DFT results

ωB97M-V//r2SCAN+rVV10 run on amorphous Si3N4 with 4.3 NH2 and 4.3 NH per nm², etch step (*N)3Si(NH2) + HF(g) + HF(g) → (*N)3SiF + HF(g) + NH3(g) (HF replacing NH2, with a second HF as the proton's relay), at a site where one Si atom starts bonded to N at 1.73, N at 1.73, N at 1.79, N at 1.79 Å, 1.16 nm² cell (remark: not checked against measurements; a proton is already shared or passed in the adsorbed state; one patch of a glass that a learned potential made; one site of one small amorphous model; the surface is metastable, as it has a lower form) finished: co-adsorption energy of both molecules before reaction (negative if bound) = -1.63 eV
RPBE//r2SCAN+rVV10 run on a-SiO2 with 4.1 OH/nm², etch step (*O)Si(OH)3 + H2O(g) + H2O(g) → *OH + H2O(g) + Si(OH)4(g) (H2O breaking the last Si-O back bond, with a second H2O as the proton's relay; once the site has reacted with 1 H2O), at a site where one Si atom starts bonded to O at 1.61, O at 1.62, O at 1.63, O at 1.64 Å, 1.45 nm² cell (remark: not checked against measurements; one patch of a glass that a learned potential made; one site of one small amorphous model; the surface is metastable, as it has a lower form) finished: co-adsorption energy of both molecules before reaction (negative if bound) = -0.38 eV, energy change of reaction, separated reactants to products after desorption = -0.17 eV, best-site net reaction energy including product desorption, relative to the separated reactants = -0.26 eV, reaction energy before product desorption, relative to the separated reactants = -0.22 eV, E_des of both gaseous products = 0.05 eV